Simulation summary

According to rMS-RPBEl, KIF₆ (R-3, No. 148) (remark: doubtful: this method may have relaxed the cell to another structure than the given one) has a heat of formation of -1.79 eV/atom.
According to PBEsol, ordered Mg₀.₇₅Zn₀.₂₅Se₀.₂₅Te₀.₇₅ (Pm, No. 6) has a heat of formation of -0.78 eV/atom.
According to r2SCAN, ZrTaNb₂N₄ (zirconium tantalum niobium nitride) (P3m1, No. 156) has a heat of formation of -1.43 eV/atom.
According to PET-OMat-S (machine-learned potential), ordered In₀.₂₅Ga₀.₇₅N (Pmm2, No. 25) has a heat of formation of -0.34 eV/atom.
According to r²SCAN+rVV10, Ru₅IrNi₃ intermetallic (P31m, No. 157) has a heat of formation of 0.15 eV/atom.
At the LAK level, MgTi₂Cr intermetallic (P4/mmm, No. 123) shows a heat of formation of 0.20 eV/atom.
According to rev-vdW-DF2, Hf₂PdAl₃ intermetallic (R-3m, No. 166) has a heat of formation of -0.67 eV/atom.
According to r²SCAN+SOC, ordered CdS₀.₂Se₀.₆Te₀.₂ (I4mm, No. 107) has a heat of formation of -0.59 eV/atom.
Experimentally, Ba2SiO4 (Pnma) has a formation enthalpy of -2287.8 kJ/mol (298 K). At the r²SCAN+D3(BJ)-ATM level, Ba2SiO4 (Fddd) shows a heat of formation of -3.21 eV/atom.
According to r²SCAN+rVV10, Ni₉GaGe₂ (nickel gallium germanide) (P-3m1, No. 164) has a heat of formation of -0.27 eV/atom.
According to PBEsol, ordered PbSnSe₀.₅S₀.₅Te (P2/m, No. 10) has a heat of formation of -0.40 eV/atom.
At the BEEF-vdW level, HfPb₂GeO₈ (Imm2, No. 44) shows a heat of formation of -1.66 eV/atom.
At the optB88-vdW level, Ba₄CuAg₇ intermetallic (Fmm2, No. 42) (remark: doubtful: it includes the strain energy of another functional's geometry) shows a heat of formation of -0.33 eV/atom.
According to PBEsol+D3(BJ), GaB₂P₂Sb (P3m1, No. 156) has a heat of formation of 0.06 eV/atom.
According to LDA, Rb2CuAgZn2Se4 (C2/m) (remark: doubtful: it includes the strain energy of another functional's geometry) has a heat of formation of -0.62 eV/atom.
According to r2SCAN, ordered In₀.₂₅Al₀.₇₅P₀.₅Sb₀.₅ (Cm, No. 8) has a heat of formation of -0.37 eV/atom.
At the r²SCAN+rVV10 level, AlInGaBAs₄ (Pm, No. 6) shows a heat of formation of -0.22 eV/atom.
At the rVV10 level, H₂AlCl₅ (P1, No. 1) shows a heat of formation of -1.13 eV/atom.
According to LDA, ordered K₀.₅Rb₁.₅BrClF₂ (Amm2, No. 38) (remark: doubtful: it includes the strain energy of another functional's geometry) has a heat of formation of -2.06 eV/atom.
At the PBEsol level, Ti4GeC2P (P-6m2) shows a heat of formation of -1.01 eV/atom.
At the TM level, ordered Mg₀.₇₅Hg₀.₂₅Te (Pm, No. 6) (remark: doubtful: it includes the strain energy of another functional's geometry) shows a heat of formation of -0.64 eV/atom.
At the LDA level, Al₂NP (P3m1, No. 156) shows a heat of formation of -0.81 eV/atom.
According to TPSS, RuRh₂Al₃ intermetallic (P4/mmm, No. 123) has a heat of formation of -0.98 eV/atom.
According to TM, ordered SrMgSi₀.₅Ge₀.₅ (P4mm, No. 99) has a heat of formation of -0.52 eV/atom.